rev-vdW-DF2 gives cyclo[C(CCHO)CCHCHCH]* + * → cyclo[C(CCH)CCHCHCH]* + O* over Rh(211) a O-C distance in the transition state (breaking bond) of 2.05 Å, a magnitude of the transition state's imaginary frequency (rigid slab) of 426 cm-1, a net Bader charge on the adsorbate in the transition state of -1.10 e and a zero-point correction to the forward barrier of -0.05 eV.
rev-vdW-DF2 gives the reaction cyclo[CH(O)CH2CHCHCHCH2CH2CH]* → cyclo[CH2CH2CHCHCH2CHCHCH]* + O* on Cu(111) a O-C distance in the transition state (breaking bond) of 2.04 Å, a magnitude of the transition state's imaginary frequency (rigid slab) of 436 cm-1, a net Bader charge on the adsorbate in the transition state of -1.11 e and a zero-point correction to the forward barrier of -0.06 eV.
rev-vdW-DF2 predicts that the reaction CO2* → CO* + O* on Si-terminated PtSi(011) (axes b < a < c) has a O-C distance in the transition state (breaking bond) of 2.36 Å, a magnitude of the transition state's imaginary frequency (rigid slab) of 90 cm-1, a net Bader charge on the adsorbate in the transition state of -1.62 e and a zero-point correction to the forward barrier of -0.05 eV.
rev-vdW-DF2 predicts that the formation of surface-bound C6H6 and O from adsorbed cyclo[CH(O)CHCHCHCHCH] on Ir(211) has a O-C distance in the transition state (breaking bond) of 1.91 Å, a magnitude of the transition state's imaginary frequency (rigid slab) of 420 cm-1, a net Bader charge on the adsorbate in the transition state of -0.71 e and a zero-point correction to the forward barrier of -0.08 eV.
rev-vdW-DF2 gives the bond scission of adsorbed COOH that gives COH* and O* on tungsten (110) a O-C distance in the transition state (breaking bond) of 1.67 Å, a magnitude of the transition state's imaginary frequency (rigid slab) of 325 cm-1, a net Bader charge on the adsorbate in the transition state of -1.33 e and a zero-point correction to the forward barrier of -0.08 eV.